With HSE06+D3(BJ), we obtain for an S vacancy near the interface of a-HfO2 on ML WS2 (1.5 Å into the monolayer WS2 from interface 2, total charge +1, reaction: H in the S vacancy → the vacancy + H on a nearby anion) (remark: one path at one site in one model; the products have a lower arrangement; not checked against measurements) a reverse barrier of 2.58 eV and a reaction energy (final less initial state) of -0.69 eV. Calculations on the reaction TiCpCl3* → Ti(cyclo[CCHCHCHCH])Cl3* + H* on Al-terminated γ-TiAl(110) precovered with 17.5 Al per nm² (1.37 nm² cell) with RPBE//rev-vdW-DF2 (remark: the barrier may be too low, as DFT didn't follow the whole path; the saddle is mainly another motion than the bond's breaking; it binds differently on the clean surface) yield an energy of the transition state less that on the clean surface, both relative to the gas of -0.23 eV.